gaseous Zr(OtBu)⁺, triplet, cation of: (tert-butoxo)zirconium by ωB97X-D3(BJ) => zero-point energy 3.436 eV